Calculated properties

Si2N2O (amorphous), reaction Si-N + HCl → Si-Cl + H-N of one molecule with one Si-N bond, for one 1.72 Å bond between the attacked Si (bound to 1 O, 3 N) and the leaving N (bound to 3 Si, at 87° and 122° to the bond), selected for a low-energy transition state / rev-vdW-DF2 on r2SCAN+rVV10 geometries (remark: the same calculation in r2SCAN+rVV10 missed its lab check on reaction energies; a learned potential made the glass; the attacked bond doesn't fully break) / energy change on reaction, starting from the free gas and the gas-free glass (negative when favoured): 0.13 eV
beta-Ga2O3, Ge_Ga-Fe_Ga pair, global-minimum configuration found for each charge state / r²SCAN (remark: not checked against measurements) / relaxation volume in charge state 0: 3.7 Å³
a-In-Zn-O (cation ratio In:Zn = 1:5), O atom (neighbours Zn at 1.96 Å (which has 4 O), Zn at 1.96 Å (4 O), Zn at 2.00 Å (4 O), Zn at 2.08 Å (5 O)), quenched sample no. 5, free of defects, convolved with a 1 eV broadening function, energies calibrated on the observed peak of ZnO / r2SCAN with half a core hole (remark: not checked against measurements; a learned potential made the glass) / O K-edge absorption intensity at the top of peak 1 of 2 (as a cross section): 1.43 Mb / absolute height of the 2nd of 2 peaks in the oxygen K-edge absorption spectrum: 0.62 Mb
oxygen vacancy near the a-La2O3/a-SiO2 interface, at a depth of 5.8 Å in amorphous SiO2 from interface 2, 2-fold coordinated by Si / r²SCAN (remark: one site in one model; shallow levels aren't counted; includes a wider rearrangement of the stack) / stable charge state at the a-La2O3 VBM: 2 e / charge state of lowest formation energy at the conduction band minimum of amorphous La2O3: 0.00 e
Pt substituted at the W position in non-crystalline W39Si23N38, site-averaged / RPBE on r2SCAN geometries (remark: not checked against measurements; a learned potential made the glass) / energy of substitution with Pt and W chemical potentials taken from the bulk elements: -0.24 eV
H-passivated AlN(0001) (2×2) surface with N adatoms, reaction GeH4(g) + H* → GeH3* + H2(g) (exchange with a surface group; the molecule's H atom bonds to the surface group's H atom, and the rest of the molecule stays on the surface) at a surface N adatom, surface cell area 1.00 nm² / HSE06-D3(BJ)//r2SCAN+rVV10 (remark: not checked against measurements) / adsorption energy before reaction, E(adsorbed) − E(separated): -0.35 eV
OH/H-terminated Si(100)-(2×1) (one of each per dimer, all OH on the same side of the dimer row), Cl atom (bonded to Si; one of 2 alike) of intact adsorbed SiCl2, adsorbed at a surface density of 0.85 × 10¹⁴ per cm² / r2SCAN on r2SCAN+rVV10 geometries (remark: the surface is metastable, as it has a lower form; at best metastable, as a reacted form is lower) / Bader atomic charge q(Cl) in the electronic ground state: -0.77 e / Bader charge on core-ionised Cl, counting the hole's positive charge: -0.03 e / screening electrons gained by the adsorbate with the core hole (Bader count, which overstates charge transfer): 0.14 / range (max − min) of Cl 2p3/2 shifts over like atoms in the initial-state approximation: 0.13 eV
2H-MoTe2 in P63/mmc, No. 194, point defect Ta_i / r2SCAN+rVV10 (remark: this charge state isn't settled) / minimum Ta–Mo interatomic distance in charge state +1: 2.63 Å
wurtzite GaN in P63mc, No. 186, B_Ga-As_N pair, charge +1, spin 1/2, about Cs symmetry, nucleus: Ga with 4 N at 1.93 to 2.01 Å, 4.77 Å from the atom with the most spin, mean of 2 alike / DD-PBE0 on HSE06 geometries (remark: the isotropic part lacks core polarization) / Fermi contact term for ⁶⁹Ga: 13.0 MHz / ⁶⁹Ga anisotropic hyperfine parameter b (A∥ = a + 2b): 7.32 MHz
hydrogen interstitial defect in a-In-Sn-O, In/Sn = 9/1, 153-atom model no. 2, EF = E_CBM, chemical potential from ½H2 / HSE06 (relaxed in HSE06) (remark: a learned potential made the glass; the activation energy is too high, to judge by measurements on In-Ga-Zn oxides) / formation plus migration energy for long-range diffusion, from the lowest-energy site, charge state +1: -0.50 eV
V_O defect in the interface region of HfO2 on GaAs(110), interface 1 (HfO2 on the upper (110) face of GaAs), 0.0 Å into GaAs, bonded to 1 Ga + 1 Hf / HSE (remark: one site in one model) / spin-only total magnetic moment of the supercell, charge state +2: 0.00 μB / minimum Ga-Hf distance across the vacancy (q = +2): 4.20 Å
Si→C substitution at the coincident-site-lattice interface of C54 TiSi2(001) and Ru(0001), one solute per 0.79 nm² of interface, 1:3 commensurate surface cells, twist angle 29.9°, in-plane strains of 2% and 1.4% in Ru, axes chosen so that a < b < c / GGA-PBEsol (remark: the same calculation in r2SCAN missed its lab check; an idealized interface, with no sites tried inside the Ru; may depend strongly on the coverage; the conductor would break within itself first) / Rice-Wang change in cleavage work per impurity atom (negative when embrittling), impurity left on the Ru side of the cleaved interface: -1.86 eV
gaseous K4(OSiMe3)4 in the saturated vapor over solid K4(OSiMe3)4, molecular solid, F-43c, 2 f.u. per primitive cell / r2SCAN-D4//rev-vdW-DF2 (remark: the same calculation in rev-vdW-DF2 missed its lab check on differences between like compounds; melting and decomposition are ignored; this method overstates metal-organics' vapor pressures, on average over tenfold) / vapor mole fraction yi at P_sat = 1 Torr: 1
V2N in P-31m, No. 162, interstitial Ga diffusion / r²SCAN / Bader charge on Ga at the saddle point: -0.39 e / magnetic moment of Ga at the transition state: 0 μB / saddle-point relaxation volume: 14.5 Å³ / closest Ga-V contact in the saddle-point configuration: 2.14 Å / closest Ga-N contact in the saddle-point configuration: 2.54 Å
Ru (ruthenium) in P63/mmc, no. 194, F-O complex (off-center substitutional F at the Ru site, interstitial O), 96-site supercell / RPBE on rescaled r2SCAN geometries (remark: not checked against measurements; may include binding to the vacancy beside F; the interaction reaches far, so further shells and periodic images may matter) / binding energy (most stable structure identified, positive for attraction and negative for repulsion): 2.048 eV
Si diffusion along the coincidence interface of W(110) with N-terminated TiN(111), 14:13 surface unit cells, twist angle 0.8°, in-plane strain in TiN of 0.8% and -2.2% / GGA-PBEsol (remark: the same calculation in r2SCAN missed its lab check; an idealized interface) / segregation energy referenced to the solute's lowest-energy site in bulk W (negative values favor segregation): -0.39 eV
AlCu3 in Pmmn, No. 59, isolated 0.63 nm thick (100) slab, 3-layer slab, cell setting with a shorter than b / PBEsol on rescaled r2SCAN geometries (remark: this method missed its lab check on elements' work functions) / Φ: 4.82 eV
SiH4* → SiH3* + H* on the Si-terminated MnP-type RhSi(011) surface (b < a < c setting) with 15.2 Si nm⁻² preadsorbed, 1.58 nm² surface supercell / harmonic transition-state theory on RPBE//rev-vdW-DF2 (remark: the reactant is unbound in this method, so this means little) / log10 k_fwd (s⁻¹) at 200 °C: 2.8 / log10 k_fwd (s⁻¹) at 300 °C: 4.2 / log10 k_fwd (s⁻¹) at 400 °C: 5.2
gas-phase ion-pair formation e⁻ + Se(tBu)2 → Se(tBu)⁻ + tBu⁺ + e⁻ / CCSD(T)//ωB97X-D3(BJ) (remark: not checked against measurements) / 0 K thermochemical threshold energy: 7.31 eV
slab model of the orthorhombic Pca21 ZrO2 (010) surface (free-standing, 6 cation layers), polar axis [001], H2O-covered surfaces (4 H2O/27 Å² each) / one-shot HSE06 on r2SCAN+rVV10 orbitals and geometries (remark: not checked against measurements) / energy with respect to the bulk monoclinic (P21/c) phase and isolated H2O at 0 K: -118.3 meV per cation
HfF4(-111), reaction Hf* + F* + Hhfac(g) → Hf(hfac)* + HF(g) at a top Hf atom (originally bonded to 6 F), 1.78 nm² cell / RPBE//r2SCAN+rVV10 (remark: not checked against measurements) / energy of reaction for ligand uptake: 0.65 eV
Nb dissolved interstitially in a-SiCN:H with 39% H, in charge state +2, EF = (E_VBM + E_CBM)/2, averaged over the most favourable site per cell / HSE06 on r2SCAN geometries (remark: not checked against measurements; the glass is a bond-switching model; the glass settled further in some cells) / solution energy with a gas-phase Nb atom as reference: -2.53 eV
zinc-blende ZnSe in F-43m, Cl on Se's site next to Li on Zn's site, charge 0, atom: Cl with 1 Li at 2.46 Å and 3 Zn at 2.57 to 2.58 Å, part of the defect / HSE06 ΔSCF on r2SCAN geometries (remark: such values missed their lab check, which had only other elements) / Cl 2p binding energy minus that of chlorine substituting for selenium in charge state +1: -0.28 eV
bare Cu2O(111) surface, reaction Cu(CF3COO)* + H* (on O) → Cu vacancy holding 1 H + Cu(CF3COO)(g) at a top Cu atom (originally bonded to 1 O), surface unit cell of 1.24 nm² / HSE06-D3(BJ)//r2SCAN+rVV10 (remark: not checked against measurements; its electronic state is in doubt) / ΔE_des of the etch product: 4.77 eV
amorphous In-Ga oxide (In:Ga = 3:1), Ga atom (neighbours O at 1.85, 1.85 and 1.91 Å; nearest metal In at 3.16 Å; 1.86 Å from the defect) with the most spin in its sphere at an O vacancy with one H 2.6 Å away (charge 0; as H on metal; the missing O was bonded to 2 In and 1 Ga; the metals nearest to the vacant site are Ga at 1.9 Å, In at 2.3 Å, In at 2.3 Å, Ga at 3.0 Å and In at 3.4 Å) / r²SCAN (remark: not checked against measurements; a learned potential made the glass; this method's Ga and In couplings were 30 to 70% too small in two measured radicals; the isotropic part lacks core polarization; this form is never the stable one in HSE06) / isotropic average Tr(A)/3 of the ⁶⁹Ga hyperfine tensor: 2164 MHz / ⁶⁹Ga principal hyperfine coupling (smallest in magnitude): 2091 MHz / principal ⁶⁹Ga hyperfine coupling constant of intermediate magnitude: 2094 MHz / ⁶⁹Ga HFC tensor principal value of greatest magnitude: 2306 MHz
amorphous Si3N4 surface terminated with 4.3 NH2 and 4.3 NH per nm², etch step (*N)2(*NH)SiF + HCl(g) → (*N)(*NH)SiClF + *NH (HCl breaking the Si-N back bond (to *N)), Si site with initial bond lengths Si-F 1.61 Å and Si-N 1.70, 1.78, 1.82 Å, breaking the 1.78 Å bond, 1.16 nm² cell / rev-vdW-DF2//r2SCAN+rVV10 (remark: not checked against measurements; one patch of a glass that a learned potential made; one site of one small amorphous model; the surface is metastable, as it has a lower form) / reaction energy at the most favourable site found (product relative to separated reactants): -1.30 eV
clean Ir(111) surface, O atom (in CO; bonded to C) of the adsorbed product of the step Ni(CO)4 → Ni(CO)3* + CO*, adsorbed at a surface density of 0.98 × 10¹⁴ per cm² / PBEsol ΔSCF on r2SCAN+rVV10 geometries (remark: its lab check passed, but had no case like this; the product may have lower forms) / BE(O 1s) relative to the Fermi edge with single-line experimental calibration: 532.12 eV
a-In-Zn-O (cation ratio In:Zn = 2:1), O atom (bonded to 3 In; 2.97 Å from the defect) at an O vacancy (charge 0; the missing O was bonded to 3 In and 1 Zn; nearest metals Zn at 1.8 Å, In at 1.8 Å, In at 2.5 Å, In at 2.7 Å and Zn at 3.8 Å) / HSE06 on r2SCAN geometries (remark: such values missed their lab check; a learned potential made the glass) / ¹⁷O NMR quadrupolar coupling parameter C_Q: 3.97 MHz
Pd2Si in P-62m, No. 189, point defect K_Si, lowest-energy inequivalent site, rich limits bounded by the elemental phases or spontaneous vacancy formation, competing compounds not considered / PBEsol on r2SCAN geometries (remark: not checked against measurements) / K impurity formation energy in the Pd-rich limit, referenced to bulk K: 1.89 eV / K impurity formation energy in the Si-rich limit, referenced to bulk K: 4.18 eV
Ga vacancy near the interface of amorphous SiO2 on amorphous InGaZnO4 (model 2), a-InGaZnO4 side of interface 1, d = 2.4 Å / TASK (remark: one site in one model; a metastable level in HSE06; the defect moves or rebonds away from this site; includes a wider rearrangement of the stack; the carrier is trapped on other atoms nearby; the same calculation in HSE06 missed its lab check) / (-1/-2) charge transition level above the a-InGaZnO4 VBM: 1.37 eV
Hf substituted at the Ta position in non-crystalline TaB2, site-averaged / PBEsol on r2SCAN geometries (remark: not checked against measurements; a learned potential made the glass) / energy of substitution with Hf and Ta chemical potentials taken from the bulk elements: -0.52 eV
gas-phase reaction Al(CH3)3 + SiH3NHSiH3 → Al(N(SiH3)2)(CH3)2 + CH4, second reactant: a molecular model of an imide bridge; surface modeled: silicon nitride / transition-state theory with Eckart tunneling on PBE0-D3(BJ)//ωB97X-D3(BJ) (remark: not checked against measurements) / decadic logarithm of the reaction rate constant in cm³ per molecule per second at 100 °C in the high-pressure limit: -15.6